Simulation summary

Crystal	Space group	Case	Functional	Remark	Transverse Lorentz-force magnetoresistance Δρ/ρ (mean over three axes, B × MFP = 100 T nm) [%]	Transverse Lorentz-force magnetoresistance Δρ/ρ (mean over three axes, B × MFP = 1000 T nm) [%]	Longitudinal orbital MR (three-axis average, field × mean free path = 100 T nm) [%]	Longitudinal orbital MR (three-axis average, field × mean free path = 1000 T nm) [%]
titanium copper antimonide Ti$_{5}$CuSb$_{3}$	P6$_{3}$/mcm	crystal structure from r2SCAN	HSE06 + Boltzmann transport with a constant mean free path	not checked against measurements	3.4	72	1.3	20